| compound | space group | functional | result |
|---|---|---|---|
| La6HgGe2S14 | P3 | r2SCAN meta-GGA | average Bader charge of La 1.96 e; average Bader charge of Hg 0.53 e; average Bader charge of Ge 1.44 e; average Bader charge of S -1.08 e |
| Ni₄O₉P₂ | #2 | r2SCAN+U | average Bader charge of Ni 1.38 e; average Bader charge of P 3.88 e; average Bader charge of O -1.48 e |
| CsInBr3 | P-1 | r2SCAN+rVV10 | average Bader charge of Cs 0.86 e; average Bader charge of In 1.04 e; average Bader charge of Br -0.63 e |
| KCoAu3(CN)6 | P312 | r2SCAN meta-GGA | average Bader charge of K 0.88 e; average Bader charge of Co 1.49 e; average Bader charge of Au 0.34 e; average Bader charge of C 0.89 e; average Bader charge of N -1.45 e |
| LaSc2Ag | P4/mmm | r2SCAN meta-GGA | average Bader charge of La -0.18 e; average Bader charge of Sc 1.00 e; average Bader charge of Ag -1.83 e |
| Nb₂Ti₂Cu₃O₁₂ | #12 | r2SCAN+U | average Bader charge of Cu 1.24 e; average Bader charge of Ti 2.43 e; average Bader charge of Nb 2.91 e; average Bader charge of O -1.20 e |
| SrIn2As2O7 | R32 | r2SCAN meta-GGA | average Bader charge of Sr 1.71 e; average Bader charge of In 1.90 e; average Bader charge of As 1.74 e; average Bader charge of O -1.28 e |
| In₃AuLa₃ | #12 | r2SCAN meta-GGA | average Bader charge of La 1.40 e; average Bader charge of Au -1.41 e; average Bader charge of In -0.93 e |
| Sn₂FeZr₃Hf₃ | #189 | r2SCAN meta-GGA | average Bader charge of Hf 0.79 e; average Bader charge of Zr 1.00 e; average Bader charge of Fe -2.05 e; average Bader charge of Sn -1.67 e |
| Mo₂VTa | #51 | r2SCAN meta-GGA | average Bader charge of Ta 0.52 e; average Bader charge of V 0.67 e; average Bader charge of Mo -0.60 e |
| IrCa₂Sr | #63 | r2SCAN meta-GGA | average Bader charge of Sr 1.07 e; average Bader charge of Ca 0.96 e; average Bader charge of Ir -2.99 e |
| In₄AgMg₃ | #12 | r2SCAN meta-GGA | average Bader charge of Mg 1.41 e; average Bader charge of Ag -1.16 e; average Bader charge of In -0.77 e |